Calculated properties

Crystal & Space group & System & Method & Volume per atom [A^3/atom] \\
\hline
trigonal LiAlTe2 & P3m1 & - & r2SCAN+D4 & 30 \\
monoclinic Rb2SnCl4 & C2/m & - & r2SCAN+rVV10 & 31 \\
Na2Ba2Pt & P63/mmc & no spin & r2SCAN+rVV10 & 43 \\
rhombohedral Ti6C & R-3m & - & r2SCAN & 16 \\